W2AlSi3 [P4mm, no. 99] | the Boltzmann equation for a metal (on r2SCAN's electron-phonon coupling, with PBEsol's spin-orbit correction) | electron λ_mfp (300 K, r2SCAN, any SOC correction applied) 8.2 nm | phonon contribution to the electrical resistivity at room temperature 23.86 micro-ohm cm | r2SCAN resistivity of a square wire of width 8 nm at room temperature, including any spin-orbit correction 37.5 micro-ohm cm | Drude relaxation time at room temperature (r2SCAN, with any spin-orbit correction) 15.9 fs | r2SCAN electrical resistivity anisotropy ratio (max/min, including any SOC correction) 2.62 | electrical resistivity due to phonon scattering at room temperature in the direction of highest conductivity (r²SCAN plus any spin-orbit coupling correction) 18.94 micro-ohm cm
Sc3Te2S2 [C2/m] | the Boltzmann equation for a metal (on r2SCAN's electron-phonon coupling, with PBEsol's spin-orbit correction) | electron λ_mfp (300 K, r2SCAN, any SOC correction applied) 8.0 nm | phonon-limited electrical resistivity at room temperature (r2SCAN, including any spin-orbit correction) 42.59 micro-ohm cm | r2SCAN resistivity of a square wire of width 8 nm at room temperature, including any spin-orbit correction 50.7 micro-ohm cm | Drude relaxation time at room temperature (r2SCAN, with any spin-orbit correction) 15.0 fs | ratio of the resistivity along the least conductive direction to that along the most conductive 2.08 | electrical resistivity due to phonon scattering at room temperature along the least resistive direction 30.40 micro-ohm cm
CaAuGa [Pnma, no. 62] | the Boltzmann equation for a metal (on r2SCAN's electron-phonon coupling, with PBEsol's spin-orbit correction) | electron λ_mfp (300 K, r2SCAN, any SOC correction applied) 6.1 nm | phonon contribution to the electrical resistivity at room temperature 38.92 micro-ohm cm | r2SCAN resistivity of a square wire of width 8 nm at room temperature, including any spin-orbit correction 44.0 micro-ohm cm | Drude relaxation time at room temperature (r2SCAN, with any spin-orbit correction) 9.5 fs | r2SCAN electrical resistivity anisotropy ratio (max/min, including any SOC correction) 2.06 | electrical resistivity due to phonon scattering at room temperature in the direction of highest conductivity (r²SCAN plus any spin-orbit coupling correction) 28.66 micro-ohm cm
Rh4Sn3As [Pm, no. 6] | the Boltzmann equation for a metal (on r2SCAN's electron-phonon coupling, with PBEsol's spin-orbit correction) | electron λ_mfp (300 K, r2SCAN, any SOC correction applied) 4.0 nm | phonon contribution to the electrical resistivity at room temperature 41.16 micro-ohm cm | r2SCAN resistivity of a square wire of width 8 nm at room temperature, including any spin-orbit correction 30.0 micro-ohm cm | Drude relaxation time at room temperature (r2SCAN, with any spin-orbit correction) 6.8 fs | r2SCAN electrical resistivity anisotropy ratio (max/min, including any SOC correction) 5.49 | electrical resistivity due to phonon scattering at room temperature in the direction of highest conductivity (r²SCAN plus any spin-orbit coupling correction) 23.50 micro-ohm cm
Hf3AlN [Cmcm, no. 63] | the Boltzmann equation for a metal (on r2SCAN's electron-phonon coupling, with PBEsol's spin-orbit correction) | electron λ_mfp (300 K, r2SCAN, any SOC correction applied) 5.1 nm | phonon-limited electrical resistivity at room temperature (r2SCAN, including any spin-orbit correction) 31.60 micro-ohm cm | r2SCAN resistivity of a square wire of width 8 nm at room temperature, including any spin-orbit correction 20.0 micro-ohm cm | Drude relaxation time at room temperature (r2SCAN, with any spin-orbit correction) 10.6 fs | ratio of the resistivity along the least conductive direction to that along the most conductive 8.94 | electrical resistivity due to phonon scattering at room temperature along the least resistive direction 15.20 micro-ohm cm
Li3AgGa [P2_1/m, no. 11] | phonons alone in r2SCAN, at 300 K | electron λ_mfp (300 K, r2SCAN, any SOC correction applied) 10.3 nm | phonon contribution to the electrical resistivity at room temperature 17.75 micro-ohm cm
Rh4Ge3As [Pm, no. 6] | phonons alone in r2SCAN, at 300 K | electron λ_mfp (300 K, r2SCAN, any SOC correction applied) 5.4 nm | phonon contribution to the electrical resistivity at room temperature 45.22 micro-ohm cm
D019 YAl3 [P6_3/mmc, no. 194] | phonons alone in r2SCAN, at 300 K | electron λ_mfp (300 K, r2SCAN, any SOC correction applied) 12.3 nm | phonon-limited electrical resistivity at room temperature (r2SCAN, including any spin-orbit correction) 15.31 micro-ohm cm
PaNi3 [P6_3/mmc, no. 194] | the Boltzmann equation for a metal (on r2SCAN's electron-phonon coupling, with PBEsol's spin-orbit correction) | electron λ_mfp (300 K, r2SCAN, any SOC correction applied) 8.9 nm | phonon contribution to the electrical resistivity at room temperature 22.05 micro-ohm cm | r2SCAN resistivity of a square wire of width 8 nm at room temperature, including any spin-orbit correction 31.0 micro-ohm cm | Drude relaxation time at room temperature (r2SCAN, with any spin-orbit correction) 19.1 fs | r2SCAN electrical resistivity anisotropy ratio (max/min, including any SOC correction) 3.03 | electrical resistivity due to phonon scattering at room temperature in the direction of highest conductivity (r²SCAN plus any spin-orbit coupling correction) 17.12 micro-ohm cm
C54 TiGe2 | phonons alone in r2SCAN, at 300 K | electron λ_mfp (300 K, r2SCAN, any SOC correction applied) 11.2 nm | phonon contribution to the electrical resistivity at room temperature 13.91 micro-ohm cm [experiment: resistivity 20 μΩ cm]
Dy3CuO [Cmcm, no. 63] | phonons alone in r2SCAN, at 300 K | electron λ_mfp (300 K, r2SCAN, any SOC correction applied) 3.5 nm | phonon contribution to the electrical resistivity at room temperature 66.12 micro-ohm cm
Ti4NbN4 [I4/m, no. 87] | phonons alone in r2SCAN, at 300 K | electron λ_mfp (300 K, r2SCAN, any SOC correction applied) 4.1 nm | phonon contribution to the electrical resistivity at room temperature 38.74 micro-ohm cm